Computed values

## trigonal Ba2GaNbO6 (space group P-3m1), (11-20) slab
DFT (r2SCAN) results
ionization energy: 6.21 eV

## monoclinic Ta35WN18 (space group Cm), (110) slab
DFT-PBEsol results
surface energy: 3.10 J/m2

## IrB (space group P-6m2), (11-21) surface
DFT (r2SCAN) results
surface energy: 1.93 J/m2

## BeGaSiN3 (space group C222)
DFT (r2SCAN) results
shear modulus: 154 GPa
Young's modulus: 376 GPa

## orthorhombic Cs3Cu3Mg2ZnTe6 (space group Imm2)
DFT (r2SCAN) results
shear modulus: 12 GPa
Young's modulus: 32 GPa

## monoclinic MnPd4In (space group P2_1/m), (013) slab
RPBE results
adsorption energy of O by RPBE: 0.10 eV
adsorption energy of CO by RPBE: -1.23 eV
adsorption energy of O less that of CO by RPBE: 1.33 eV

## triclinic La12AgCu11O36 (space group P-1)
hybrid DFT (HSE06) results
volume: 11.6 Å³/atom

## tetragonal Sc5Hf2Ta3Os10 (space group I4/mmm), (105) slab
DFT (r2SCAN) results
surface energy: 3.07 J/m2